Calculated properties

crystal, system, method, remark, result
perovskite SrTiO3 with 1 In for Ti and 1 Nb for Ti in 4 formula units, "lowest arrangement found, stress-free, space group P1, pseudocubic axes a ≤ b ≤ c, single domain at 0 K and fixed strain", DFT (LDA), "the same calculation in r2SCAN+rVV10 missed its lab check; a very soft mode makes the permittivity uncertain along one axis; functionals disagree on how polar it is; the cell is polar, so this may be a frozen ferroelectric's response; omits the quantum motion that keeps real SrTiO3 non-polar", smallest principal value of the zero-frequency dielectric tensor 103; middle eigenvalue of the static dielectric tensor 125; largest eigenvalue of the static dielectric tensor 215
4-formula-unit SrTiO₃ perovskite supercell with 1 Zr substituted for Ti, "coherent epitaxial (001) film on SrMoO₃, P1 symmetry, pseudocubic a ≤ b, single-domain state at 0 K and constant strain", DFT (LDA), "the same calculation in r2SCAN+rVV10 missed its lab check; for one orientation of the dopants; the cell is polar, so this may be a frozen ferroelectric's response; omits the quantum motion that keeps real SrTiO3 non-polar", smallest principal value of the zero-frequency dielectric tensor 57.5; middle eigenvalue of the static dielectric tensor 81.5; largest eigenvalue of the static dielectric tensor 100
Zr-substituted rutile TiO₂ (4 Zr_Ti per 8-f.u. cell), "one quasi-random Cm cell relaxed to zero stress and then held at fixed strain, undistorted rutile axes a ≤ b, single domain at 0 K", DFT (LDA), "the same calculation in r2SCAN+rVV10 missed its lab check; the cell is polar, so this may be a frozen ferroelectric's response; undoped rutile TiO2 comes out much too soft", smallest principal value of the zero-frequency dielectric tensor 49.5; middle eigenvalue of the static dielectric tensor 115; largest eigenvalue of the static dielectric tensor 252
Te-substituted rutile TiO₂ (1 Te_Ti per 16-f.u. cell), "stress-free, space group Fmm2, the ideal rutile cell's axes a ≤ b, single domain at 0 K and fixed strain", r2SCAN+rVV10 with PBEsol's Born charges and ε∞, "this method missed its lab check; a very soft mode makes the permittivity uncertain along one axis; functionals disagree on how polar it is; the cell is polar, so this may be a frozen ferroelectric's response; its symmetry isn't settled; undoped rutile TiO2 comes out much too soft", smallest principal value of the zero-frequency dielectric tensor 190; middle eigenvalue of the static dielectric tensor 1370; lower bound on the highest principal static permittivity 690
4-formula-unit SrTiO₃ perovskite supercell with 1 Ba substituted for Sr, "(001) film clamped to the lattice of SrMoO3, space group Pmm2, pseudocubic axes a ≤ b, single domain at 0 K and fixed strain", DFT-PBEsol, "the same calculation in r2SCAN+rVV10 missed its lab check; for one orientation of the dopants; the cell is polar, so this may be a frozen ferroelectric's response; its symmetry isn't settled; omits the quantum motion that keeps real SrTiO3 non-polar", smallest principal value of the zero-frequency dielectric tensor 55.8; middle eigenvalue of the static dielectric tensor 111; largest eigenvalue of the static dielectric tensor 291
RP-phase Ba₂TiO₄, "(001) film at +2% biaxial strain, space group Cmcm, the ideal Ruddlesden-Popper cell's axes a ≤ b, single domain at 0 K and fixed strain", DFT-PBEsol, the same calculation in r2SCAN+rVV10 missed its lab check, smallest principal value of the zero-frequency dielectric tensor 19.2; middle eigenvalue of the static dielectric tensor 30.9; largest eigenvalue of the static dielectric tensor 52.5
SrSnO₃ with the perovskite structure, "single-domain (001) film, +3% biaxial epitaxial strain, Pnma, a_pc ≤ b_pc, at 0 K and constant strain", r2SCAN+rVV10 with PBEsol's Born charges and ε∞, not checked against measurements, smallest principal value of the zero-frequency dielectric tensor 15.5; middle eigenvalue of the static dielectric tensor 17.4; largest eigenvalue of the static dielectric tensor 23.5
8-formula-unit BaTiO₃ perovskite supercell with 4 Hf substituted for Ti, "one quasi-random cell, stress-free, space group Cc, pseudocubic axes a ≤ b ≤ c, single domain at 0 K and fixed strain", r2SCAN+rVV10 with PBEsol's Born charges and ε∞, "this method missed its lab check; the cell is polar, so this may be a frozen ferroelectric's response", smallest principal value of the zero-frequency dielectric tensor 47.2; middle eigenvalue of the static dielectric tensor 51.1; largest eigenvalue of the static dielectric tensor 51.6
Al-doped rutile TiO₂ with 2 Al replacing Ti and 1 O vacancy per 8 formula units, "lowest-energy configuration found, (110) film under -2% biaxial strain, space group Cm, ideal rutile axes with a ≤ b, single domain at 0 K and constant strain", DFT-PBEsol, the same calculation in r2SCAN+rVV10 missed its lab check; undoped rutile TiO2 comes out much too soft, smallest principal value of the zero-frequency dielectric tensor 20.8; middle eigenvalue of the static dielectric tensor 22.1; largest eigenvalue of the static dielectric tensor 38.7
perovskite SrHfO3 with 1 Sc for Hf and 1 interstitial H in 8 formula units, "lowest arrangement found, stress-free, space group P1, pseudocubic axes a ≤ b ≤ c, single domain at 0 K and fixed strain", DFT (LDA), the same calculation in r2SCAN+rVV10 missed its lab check, smallest principal value of the zero-frequency dielectric tensor 23.6; middle eigenvalue of the static dielectric tensor 26.2; largest eigenvalue of the static dielectric tensor 29.6
perovskite BaTiO3, "(111) film at 0% biaxial strain, space group R3m, pseudocubic axes a ≤ b ≤ c, single domain at 0 K and fixed strain", DFT (LDA), "the same calculation in r2SCAN+rVV10 missed its lab check; functionals give different space groups; the cell is polar, so this may be a frozen ferroelectric's response", smallest principal value of the zero-frequency dielectric tensor 53.9; middle eigenvalue of the static dielectric tensor 102; largest eigenvalue of the static dielectric tensor 117
perovskite SrTiO3 with 3 Ba for Sr in 4 formula units, "lowest arrangement found, (001) film at +2% biaxial strain, space group Pmm2, pseudocubic axes a ≤ b, single domain at 0 K and fixed strain", DFT-PBEsol, "the same calculation in r2SCAN+rVV10 missed its lab check; for one orientation of the dopants; the cell is polar, so this may be a frozen ferroelectric's response; omits the quantum motion that keeps real SrTiO3 non-polar", smallest principal value of the zero-frequency dielectric tensor 25.9; middle eigenvalue of the static dielectric tensor 48.9; largest eigenvalue of the static dielectric tensor 121